Simulation summary

rev-vdW-DF2 predicts that SiH3N(CH3)2 adsorbed on Ni/Si-terminated NiSi(111) precovered with 6.9 Cl per nm² (1.16 nm² cell) (remark: this method missed its lab check on clean surfaces; an adsorbed state may be short-lived; it may split as it lands) has a change in adsorption energy from the clean surface (positive if weaker) of 0.48 eV.
optB88-vdW//rev-vdW-DF2 gives SiCl2OC(CH3)(CHC(CH3)(O)) adsorbed on Sc/Si-terminated ScSi(010) (axes c < a < b) (remark: the same calculation in rev-vdW-DF2 missed its lab check) a formation energy (against CH4(g), H2O(g), SiH4(g), HCl(g) and H2(g)) of -1.13 eV.